Computed values

Formula  Symmetry  Method  Electronic density of states at the Fermi level N(EF) [per eV per atom]
AgSc2Si3  No. 69  r2SCAN  0.31
Sn3Sb2Se6  No. 147  r2SCAN+rVV10  0.024
Hf3CuGa3  C2/m  r2SCAN  0.62
PdRhHfMg  No. 216  r2SCAN  0.51